First-principles data

Compound  Space group  System  Method  Mean NN distance [angstrom]  z_max − z_min of the atomic positions [angstrom]  Unit-cell edge length a [angstrom]  Cell parameter along the b axis [angstrom]
ZrTiSe4  P2/m  sheet, 1 layer  PBE+D3(BJ)  2.592  3.208  3.625  6.283